Simulation summary

GaAlBiSb (Cc) by r²SCAN -> density 5.800 g/cm³, mean distance to the nearest neighbour 2.688 Å, lattice constant a 8.848 Å, lattice constant b 8.848 Å, lattice constant c 7.658 Å, β of the conventional cell 125.3 °
In4Al2AsBi5 (P3m1) by r²SCAN -> density 6.513 g/cm³, mean distance to the nearest neighbour 2.775 Å, lattice constant a 4.613 Å, lattice constant c 22.59 Å, mean distance from the Bi site to its 4 nearest neighbours 2.846 Å
Pb5Ge2S5Se2 (R3m) by HSE -> density 6.942 g/cm³, mean distance to the nearest neighbour 2.826 Å, lattice constant a 4.134 Å, lattice constant c 72.72 Å, mean distance from the Ge site to its 6 nearest neighbours 2.856 Å
Al4N3P (P-43m), +0.75% isotropic strain within the (001) plane by r²SCAN -> density 2.966 g/cm³, mean distance to the nearest neighbour 1.995 Å, shortest distance from P to its first shell of neighbours 2.198 Å, longest distance from P to its first shell of neighbours 2.198 Å, strain normal to the (001) plane -0.763 %